DFT results

HSE gives t-phase (P42/nmc) HfO2 with Gd and Ge dopants on 12.5% and 6.25% of the cation sites and compensating vacancies on 3.12% of the O sublattice (stress-free, one quasi-random Hf26Gd4Ge2O62 cell) (remark: the same calculation in r2SCAN+rVV10 missed its lab check; the tetragonal cell is distorted, and is tetragonal only on average) a one third of the trace of the static dielectric tensor at fixed strain of 31.9, a smallest principal static relative permittivity, strain-clamped of 24.8, an intermediate principal static κ at fixed strain of 31.8 and a greatest principal value of the static relative permittivity tensor at zero strain change of 39.1. r2SCAN+rVV10//rev-vdW-DF2 predicts that the reaction Mo(CH2CHCH2)Cp(CO)2* → Mo(CH2CHCH2)(CO)2* + (Cp)* on Mo(321) (remark: this method puts whole depositions too far uphill) has a reaction energy at infinite separation of the adsorbed species of -1.68 eV. r2SCAN ΔSCF on r2SCAN+rVV10 geometries predicts that a Cl atom (in CH3AlCl; bonded to Al; accepting an H bond from O) of the adsorbed product of the step O-H* + AlMe2Cl → O-AlMeCl* + CH4 on α-cristobalite SiO2(101) with 4.9 single silanols per nm² (coverage 0.61 per nm²) (remark: its lab check passed, but had no case like this; the product may have lower forms) has a Cl 2p3/2 core-electron binding energy (CEBE) from the adsorbate-free substrate's vacuum level on a scale anchored to one measured line of 204.86 eV. HSE06 on r2SCAN+rVV10 geometries gives magnesium-doped Hf0.5Zr0.5O2, antipolar orthorhombic phase (Pbca), 6.25% of cation sites doped, 3.12% of oxygen sites vacant as compensation (stress-free, one quasi-random Hf15Zr15Mg2O62 cell) (remark: not checked against measurements) a calculated band gap (counting any defect levels) of 5.37 eV.